DFT results

Mg4Te3Se (Pm-3m)
functional: AM05
remark: doubtful: it includes the strain energy of another functional's geometry
formation energy referenced to the Fm-3m phases of MgSe and MgTe: 36.55 meV atom⁻¹

Mg2TeSe (P4/mmm)
functional: RPA@r2SCAN
formation energy referenced to the Fm-3m phases of MgSe and MgTe: 59.78 meV atom⁻¹